{"compound": "monoclinic ZrO2", "space_group": "P21/c", "system": "Zn migration by the interstitial mechanism, path: the lowest for long-range travel within one plane, charge +2", "method": "DFT (PBEsol)", "remark": "a rival form or path lies close; not checked against measurements", "lowest principal component of the activation elastic dipole tensor, transition state minus the orientation average of the ground state (positive if the crystal expands) [eV]": -4.9, "middle principal value of the elastic dipole difference between the transition state and the orientational average of the ground state, positive for expansion [eV]": 15.9, "largest eigenvalue of ΔPij = Pij(saddle) − ⟨Pij(ground state)⟩ averaged over orientations (positive for lattice expansion) [eV]": 19.5}
{"compound": "ZnEt2 adsorbed on 4H-SiC(0001), with one H on each top Si atom", "system": "molecular adsorbate, areal density 0.64 nm⁻²", "method": "RPBE-D3//r2SCAN+rVV10", "remark": "not checked against measurements", "adsorption energy E_ads (negative = exothermic) [eV]": -0.44}
{"compound": "RhCl adsorbed on Rh(111) with a precoverage of 2.0 CN nm⁻²", "system": "1.01 nm² surface supercell", "method": "rev-vdW-DF2", "remark": "this method missed its lab check on clean surfaces", "formation energy, ΔE_form, using solid Rh, HCl gas and H2 gas as references [eV]": -1.04, "change in adsorption energy relative to the clean surface (positive = weaker binding) [eV]": -1.27}
{"compound": "GaAl7N8", "space_group": "Cm, No. 8", "system": "As substitutional on N (As_N), ordered alloy, Wyckoff position 2a, neighbors: 3 Al + 1 Ga, mean distance 1.91 Å, elemental reservoirs", "method": "hybrid DFT (HSE06)", "remark": "not checked against measurements", "E_form (EF at midgap) [eV]": 5.17, "thermodynamically stable charge state at EF = E_VBM + Eg/2 [e]": 0.00, "charge-state +1 formation energy (EF at the VB maximum) [eV]": 3.98, "charge-state 0 formation energy (EF at the VB maximum) [eV]": 5.17}
{"compound": "NH2/NH-terminated amorphous Si3N4 (4.3 NH2/nm², 4.3 NH/nm²)", "system": "reaction [C2H3O2]* + MoCl5 → Cl* + [C2H3O2]MoCl4 at a full inhibitor layer of acetic acid (bound by AcOH + NH2* → C2H3O2* + NH3; 4.3 per nm²), 1.16 nm² surface unit cell, gas-phase pressure of 10 Pa", "method": "transition-state theory on r2SCAN+rVV10", "remark": "not checked against measurements; an unconfirmed saddle; its edge-sharing tetrahedra may be unusually reactive; one patch of a glass that a learned potential made; the slab has a lower form; with estimated vibrations", "log10 A (s⁻¹), reaction from the adsorbed state, 400 °C": 13.2, "base-10 logarithm of the unimolecular rate constant from the adsorbed state in s⁻¹ at 400 °C": -2.5}
{"compound": "an isolated pair of neutral Cu and Os atoms", "system": "lowest electronic state found, relative to the separate atoms", "method": "scalar-relativistic Hartree-Fock", "remark": "not checked against measurements", "pair potential V(r) at r = 0.35 Å [eV]": 7748.9, "pair potential V(r) at r = 0.4 Å [eV]": 5232.2, "pair potential V(r) at r = 0.45 Å [eV]": 3663.0, "pair potential V(r) at r = 0.5 Å [eV]": 2631.8, "pair potential V(r) at r = 0.6 Å [eV]": 1397.8, "pair potential V(r) at r = 0.7 Å [eV]": 754.3}
{"compound": "methylated amorphous SiO2 with 2.8 Si-CH3/nm² and 1.4 OH/nm² (model of SiOCH)", "system": "bis(ethylcyclopentadienyl)ruthenium adsorbed on a full inhibitor layer of (tert-butyl)(dimethylamino)dimethylsilane (bound by SiMe2(tBu)(NMe2) + H* → SiC6H15* + C2H7N; 0.7 per nm²), 1.45 nm² surface unit cell", "method": "transition-state theory on r2SCAN+rVV10", "remark": "not checked against measurements; one patch of a glass that a learned potential made; the slab may have a lower form; with estimated vibrations", "molecular desorption activation energy from the local Arrhenius slope at 250 °C [eV]": 0.70, "lg(A/s⁻¹) for desorption of the undissociated molecule, T = 250 °C": 18.2, "log10 of the molecular desorption rate constant in s⁻¹ at 150 °C": 9.9, "log10 of the molecular desorption rate constant in s⁻¹ at 250 °C": 11.5, "log10 of the molecular desorption rate constant in s⁻¹ at 350 °C": 12.6}
{"compound": "interstitial C in a metal/insulator/metal stack of amorphous SiO2 between Mo(110) electrodes, with 1.8 more O per nm²", "system": "interface 1, outermost electrode plane, sheet density 8.9×10¹³ cm⁻²", "method": "DFT (PBEsol)", "remark": "one site in one model; includes a wider rearrangement of the stack; only its sign was checked against measurements", "electron barrier shift (positive for an increase in effective work function) [eV]": -0.10}
{"compound": "amorphous InGaZnO4 with 6.9 OH per nm²", "system": "surface Zn atom (bonded to 3 O, and to O of the adsorbate; 0.8 Å below the adsorbate-free surface's top heavy atom) beside intact adsorbed MoO2Cl2, coverage 0.86 per nm²", "method": "r2SCAN on r2SCAN+rVV10 geometries", "remark": "one small patch, and a learned potential made the glass; the surface is metastable, as it has a lower form; partly dissociated, with a bond stretched by over 18%; at best metastable, as a reacted form is lower; a bond of the surface opens", "ground-state partial charge on Zn from Bader analysis [e]": 1.34, "final-state partial charge on Zn from Bader analysis, including the charge of the core hole [e]": 1.95}
{"compound": "clean GaAs(110)", "system": "surface Ga atom (bonded to 3 As, and to Cl of the adsorbate; 0.3 Å below the adsorbate-free surface's top heavy atom) beside reacted HCl (split into Cl (on Ga) and H (on As)), surface coverage 0.74 nm⁻²", "method": "r2SCAN+rVV10", "remark": "other products may be lower", "shortest Ga-As bond distance [Å]": 2.46, "maximum bond distance r_max(Ga–As) [Å]": 2.47, "length of the Ga-Cl bond to the adsorbed species [Å]": 2.22}
{"compound": "gaseous Nb(SiH3)Cl3", "system": "name: trichloro(silyl)niobium", "method": "ωB97M-V//ωB97X-D3(BJ)", "remark": "not checked against measurements", "adiabatic electron affinity (AEA) [eV]": 2.68}
{"compound": "O on N's site in a stack of monoclinic ZrO2(010) between TiN(001) electrodes with 5.5 more O per nm²", "system": "electrode site coordinated to 6 Ti, 4.3 Å in from interface 1, density per area 9.2×10¹³ cm⁻²", "method": "DFT (r2SCAN)", "remark": "one site in one model", "shortest interatomic distance from the O atom to a bonded neighbor, Ti [Å]": 2.16, "Bader partial charge of O [e]": -1.46}
{"compound": "LaRu2As2", "space_group": "I4/mmm, No. 139", "system": "relaxed using the r2SCAN functional", "method": "HSE06 + Boltzmann transport with a constant mean free path", "remark": "the same calculation in r2SCAN missed its lab check; so anisotropic that a polycrystal's value can lie far from the mean", "low-field ordinary Hall constant at 295 K for a field applied along the a direction (positive if hole-like) [×10⁻¹⁰ m³/C]": 2.03, "ordinary Hall resistivity per unit field ρH/B at 295 K for weak B along c (negative for electron-like conduction) [×10⁻¹⁰ m³/C]": -4.63, "orientationally averaged weak-field ordinary Hall coefficient at 295 K [×10⁻¹⁰ m³/C]": -0.190}
{"compound": "gas-phase dissociation AlH(OiPr) → Al(OiPr) + H", "method": "r2SCAN-D4//ωB97X-D3(BJ)", "remark": "not checked against measurements", "ΔE_diss(0 K) [eV]": 1.66}
{"compound": "a-Si2N2O with mixed termination (1.7 NH2 + 3.4 OH + 3.4 NH per nm²)", "system": "reaction O-[C3H9Si]* + HfCl4 → O-HfCl3* + [C3H9Si]Cl at a full inhibitor layer of (dimethylamino)trimethylsilane (bound by SiMe3(NMe2) + H* → SiC3H9* + C2H7N; 2.5 per nm²), less one molecule per cell,, 1.18 nm² surface unit cell", "method": "ωB97M-V//r2SCAN+rVV10", "remark": "not checked against measurements; its edge-sharing tetrahedra may be unusually reactive; one patch of a glass that a learned potential made; the slab has a lower form", "apparent barrier (transition state vs. separated reactants) [eV]": 0.29, "transition-state energy relative to the adsorbed state [eV]": 1.57, "ΔE_rxn (separated reactants → adsorbed products) [eV]": -0.90, "reaction energy from the separated reactants to the separated products [eV]": -0.32}
{"compound": "TiCl4 adsorbed on hydroxylated wurtzite ZnO(10-10), with 3.0 terminal OH, 3.0 bridging OH and 3.0 H2O per nm²", "system": "coverage 0.75 per nm², intact", "method": "RPA@PBEsol//r2SCAN+rVV10", "remark": "not checked against measurements; partly dissociated, with a bond stretched by over 18%; a bond of the surface opens", "adsorption energy E_ads (negative = exothermic) [eV]": -1.76}
{"compound": "wurtzite-structure Al0.75Sc0.25N with 18.8% cation-site occupancy by silicon and 6.25% charge-compensating metal-site vacancies", "system": "zero external stress, random alloy modelled by one Al24Sc12Si9N48 SQS", "method": "DFT (r2SCAN)", "remark": "not checked against measurements", "unit-cell parameter a [Å]": 3.228, "unit-cell parameter c [Å]": 4.863}
{"compound": "near-interface V_N in a pseudomorphic Al0.25Ga0.75N/GaN(0001) heterostructure", "system": "interface 1: Ga-polar GaN(0001) in contact with Al0.25Ga0.75N, site 3.5 Å into Al0.25Ga0.75N with 1 Al and 3 Ga neighbours", "method": "hybrid DFT (HSE06)", "remark": "one site in one model; a metastable level; this method missed its lab check; includes rebonding", "ET,vert(+3→+2) − EV(GaN) [eV]": 1.71, "E(q = +2, geometry of q = +3) − E(q = +2, relaxed geometry) [eV]": 0.99, "ET,vert(+2→+3) − EV(GaN) [eV]": -0.25, "E(q = +3, geometry of q = +2) − E(q = +3, relaxed geometry) [eV]": 0.97, "configuration-coordinate difference ΔQ between the +3 and +2 charge states [amu^½ Å]": 4.0}
{"compound": "the fcc Cu(001) / hcp Ru(10-10) junction", "system": "listed from the bottom up, matched at 11:6 surface cells, strained by up to 1.8%, each crystal's close-packed rows turned from the last one's by 18°", "method": "RPBE", "remark": "the same calculation in r2SCAN missed its lab check; an idealized interface", "work of adhesion between bottom Cu and top Ru [J/m2]": 2.68}
{"compound": "amorphous Al2O3 film surface with an areal OH density of 7.2/nm²", "system": "MoCl5 adsorbed on a full inhibitor layer of 1-octanethiol (bound by OctSH + OH* → C8H17S* + H2O; 4.5 per nm²), 1.11 nm² surface unit cell, gas-phase pressure of 10 Pa", "method": "transition-state theory on rev-vdW-DF2//r2SCAN+rVV10", "remark": "not checked against measurements; one patch of a glass that a learned potential made; the slab has a lower form; with estimated vibrations", "log10 θ_mol,eq (fractional, non-reactive) at 400 °C": -10.2}
{"compound": "gas-phase reaction CH3CH2SH + cyclo[OSiH2OSiH2OSiH2OSiH2] → CH3CH2SSiH2OSiH2OSiH2OSiH2OH", "system": "second reactant: a molecular model of a siloxane ring of four Si; surface modeled: silica", "method": "ωB97X-D3(BJ)", "H–S distance in the product (broken bond) [Å]": 2.39, "product Mayer bond order for the broken hydrogen–sulfur bond": 0.10, "length of the newly formed H–O bond in the product [Å]": 0.97, "Mayer bond order (MBO) of the newly formed H–O bond in the product": 0.89, "length of the newly formed Si–S bond in the product [Å]": 2.12, "Mayer bond order (MBO) of the newly formed Si–S bond in the product": 1.12}
{"compound": "CH3CH2CHCH2 adsorbed on Ru(10-11)", "method": "rev-vdW-DF2", "remark": "this method missed its lab check", "E_ads (negative if bound) [eV]": -1.74, "energy of formation from CH4(g) and H2(g) [eV]": 1.73}
{"compound": "gaseous GeCl3(O2CH)", "system": "name: trichloro(formato)germane", "method": "ωB97M-V//ωB97X-D3(BJ)", "Cl 3p character of the added electron's orbital in the geometry-optimised anion [%]": 48, "Ge 4s character of the added electron's orbital in the geometry-optimised anion [%]": 30, "Ge 4p character of the added electron's orbital in the geometry-optimised anion [%]": 14, "r_rms (added-electron orbital, anion at its optimized geometry) [Å]": 2.2}
{"compound": "the aqueous equilibrium [Fe(C6H5N3)(H2O)5]³⁺ ⇌ [Fe(C6H5N3)(OH)(H2O)4]²⁺ + H⁺", "system": "ligand, in any protonation state: benzotriazole", "method": "r2SCAN-D4/SMD//B3LYP-D4 with no outer waters and a literature proton hydration energy", "remark": "the same calculation in ωB97M-V/SMD missed its lab check; the method's mean absolute error on like measurements is 4.0 log units", "pKa value at 25 °C": -7.6}